Calculated properties

## La6Au2ON [P21/c], 197Au Mössbauer spectrum
r2SCAN+rVV10 results
gold quadrupole splitting Δ: 1.24 mm/s
gold electric field gradient (V_zz): 11.4 ×10²¹ V/m²
quadrupole asymmetry parameter for gold: 0.40

## Mg2Rh5AuB2 [P4/mbm], 197Au Mössbauer spectrum
DFT-r2SCAN results
gold quadrupole splitting Δ: -0.62 mm/s
gold electric field gradient (V_zz): -5.86 ×10²¹ V/m²
quadrupole asymmetry parameter for gold: 0.00

## SrAuSi3 [#107], recoil-free γ-ray resonance absorption by gold-197
DFT-r2SCAN results
gold quadrupole splitting Δ: -0.66 mm/s
gold electric field gradient (V_zz): -6.24 ×10²¹ V/m²
quadrupole asymmetry parameter for gold: 0.00

## MnIrO4 [#65], recoil-free γ-ray resonance absorption by iridium-193
DFT-r2SCAN results
iridium quadrupole splitting Δ: 3.62 mm/s
iridium electric field gradient (V_zz): 21.7 ×10²¹ V/m²
quadrupole asymmetry parameter for iridium: 0.71